At the scalar-relativistic r2SCAN level, an isolated pair of neutral P and Pt atoms (lowest electronic state found) shows a HOMO energy at 1.2 Å of -4.69 eV, a HOMO energy at 1.3 Å of -4.50 eV, a HOMO energy at 1.4 Å of -4.45 eV, a HOMO energy at 1.5 Å of -4.49 eV, a HOMO energy at 1.6 Å of -4.58 eV and a HOMO energy at 1.8 Å of -4.87 eV.
At the scalar-relativistic r2SCAN level, the carbon–copper neutral-atom pair in isolation (lowest electronic state found) shows a HOMO energy at 1.5 Å of -5.25 eV.
According to scalar-relativistic r2SCAN, the boron–iron neutral-atom pair in isolation (lowest electronic state found) has a HOMO energy at 0.1 Å of -3.50 eV, a HOMO energy at 0.125 Å of -3.33 eV, a HOMO energy at 0.15 Å of -3.23 eV, a HOMO energy at 0.2 Å of -3.12 eV, a HOMO energy at 0.25 Å of -3.07 eV and a HOMO energy at 0.3 Å of -3.03 eV.
According to scalar-relativistic r2SCAN, an isolated pair of neutral P and Sc atoms (lowest electronic state found) has a HOMO energy at 1.6 Å of -3.59 eV, a HOMO energy at 1.8 Å of -4.00 eV and a HOMO energy at 2 Å of -4.40 eV.
At the scalar-relativistic r2SCAN level, the aluminum–technetium neutral-atom pair in isolation (lowest electronic state found) shows a HOMO energy at 1.1 Å of -3.63 eV, a HOMO energy at 1.2 Å of -3.91 eV, a HOMO energy at 1.3 Å of -3.58 eV, a HOMO energy at 1.4 Å of -3.17 eV, a HOMO energy at 1.5 Å of -3.88 eV and a HOMO energy at 1.6 Å of -3.99 eV.
According to scalar-relativistic r2SCAN, the ruthenium–tungsten neutral-atom pair in isolation (lowest electronic state found) has a HOMO energy at 0.8 Å of -4.70 eV, a HOMO energy at 0.9 Å of -4.53 eV, a HOMO energy at 1 Å of -4.39 eV, a HOMO energy at 1.1 Å of -4.26 eV, a HOMO energy at 1.2 Å of -3.53 eV and a HOMO energy at 1.3 Å of -3.67 eV.
According to scalar-relativistic r2SCAN, the titanium–bromine neutral-atom pair in isolation (lowest electronic state found) has a HOMO energy at 0.6 Å of -3.18 eV, a HOMO energy at 0.7 Å of -3.06 eV, a HOMO energy at 0.8 Å of -3.05 eV, a HOMO energy at 0.9 Å of -3.23 eV, a HOMO energy at 1 Å of -4.09 eV and a HOMO energy at 1.1 Å of -3.69 eV.
According to scalar-relativistic r2SCAN, the iodine–barium neutral-atom pair in isolation (lowest electronic state found) has a HOMO energy at 2.4 Å of -2.87 eV and a HOMO energy at 2.6 Å of -2.99 eV.
According to scalar-relativistic r2SCAN, an isolated pair of neutral Si and Cr atoms (lowest electronic state found) has a HOMO energy at 1.6 Å of -4.59 eV, a HOMO energy at 1.8 Å of -4.85 eV and a HOMO energy at 2 Å of -4.60 eV.
According to scalar-relativistic r2SCAN, the silicon–lead neutral-atom pair in isolation (lowest electronic state found) has a HOMO energy at 0.25 Å of -2.47 eV, a HOMO energy at 0.3 Å of -3.43 eV, a HOMO energy at 0.35 Å of -1.71 eV, a HOMO energy at 0.4 Å of -1.62 eV, a HOMO energy at 0.45 Å of -2.58 eV and a HOMO energy at 0.5 Å of -2.59 eV.
According to scalar-relativistic r2SCAN, the niobium–cadmium neutral-atom pair in isolation (lowest electronic state found) has a HOMO energy at 2.2 Å of -3.53 eV, a HOMO energy at 2.4 Å of -3.49 eV, a HOMO energy at 2.6 Å of -3.52 eV and a HOMO energy at 2.8 Å of -3.84 eV.
According to scalar-relativistic r2SCAN, the chromium–xenon neutral-atom pair in isolation (lowest electronic state found) has a HOMO energy at 1.3 Å of -3.73 eV, a HOMO energy at 1.4 Å of -3.97 eV, a HOMO energy at 1.5 Å of -3.79 eV, a HOMO energy at 1.6 Å of -3.56 eV, a HOMO energy at 1.8 Å of -3.27 eV and a HOMO energy at 2 Å of -3.00 eV.